Computed values

Q: What does PET-OMAD-S (machine-learned potential) give for calcium magnesium zinc selenide (CaMgZn$_{2}$Se$_{4}$) (Amm2, #38)?
A: The volume is 27.4 Å³ per atom.

Q: What does PBEsol give for Cs2SiH2F4 (C2/m)?
A: The lowest optical phonon at the zone centre (negative if imaginary) is 55.49 cm⁻¹, the mean electronic relative permittivity is 2.422 and the long-wavelength refractive index (mean over directions) is 1.556.

Q: What does HSE06 give for the (110) facet of MnCo$_{5}$Ga$_{4}$ intermetallic (P4/mmm, #123) (6.0 Å thick film)?
A: The theoretical band gap is 0.00 eV.

Task: estimate the HSE06 result for a (110) surface slab of FePd$_{2}$Zn intermetallic (t ≈ 8 Å, outermost Zn atoms replaced with In) (remark: doubtful).
Answer: density of states within about 0.2 eV of the Fermi level 0.293 states/eV per atom and spin polarisation near the Fermi level -16.74 %

Task: estimate the r²SCAN-L result for the (010) facet of vanadium germanide (V$_{5}$Ge) (Cmmm, #65) (18.4 Å thick film) (remark: doubtful: it includes the strain energy of another functional's geometry).
Answer: surface energy 3.01 J/m²

Task: estimate the HSE06 result for hafnium selenide (Hf$_{2}$Se$_{3}$) (C2/c, #15).
Answer: density of states within about 0.2 eV of the Fermi level 0.377 states/eV per atom

Task: estimate the BEEF-vdW result for a substitutional Ga impurity at the In site in La$_{7}$In intermetallic (Fm$\bar{3}$m, #225) (1 out of 4).
Answer: substitution energy 0.27 eV

Task: estimate the HSE06 result for wurtzite-kesterite Ag$_{2}$ZnSiS$_{4}$.
Answer: theoretical widest gap near the Fermi level 2.926 eV and theoretical gap between filled and empty levels 2.926 eV
As measured, Ag2ZnSiS4 (Pc) has an optical gap of 3.28 eV.